Calculated properties

Compound  System  Theory  Remark  E_TS − E(separately adsorbed products) [eV]
the reaction Si2H6* + F* → SiH3SiH2* + HF* on Mo(110) precovered with 10.7 F per nm²  1.12 nm² cell  optB88-vdW//rev-vdW-DF2  the same calculation in rev-vdW-DF2 missed its lab check on clean surfaces' barriers; an adsorbed state may be short-lived; the layer rearranges into a higher form than its reference, and a lower one may exist; the layer has a lower arrangement that the search missed  1.65